With DFT (PBEsol), we obtain for the neutral Au_Pd defect (next to 3 Au, 4 Pd and 5 Pt) in AuPd4Pt3 in C2/m, #12 (relative to the pure elements, supercell of 32 atoms) a formation energy E_f of 0.13 eV.
Calculations on the Te_Sb defect in AsGa3PSb in P21, #4 (1/8 substitution) with AM05 (remark: doubtful: it includes the strain energy of another functional's geometry) yield a substitution energy of 0.15 eV.
With DFT (PBEsol), we obtain for As2Ga2In3Sb3 in I-4m2, #119 a min. optical phonon freq. at Γ (imag. as negative) of 31.28 cm⁻¹.
Calculations on Pb6S2Se3Te in C2, #5 with PET-MAD-S 1.6 (machine-learned potential) yield a mean atomic volume of 29.6 Å3/atom.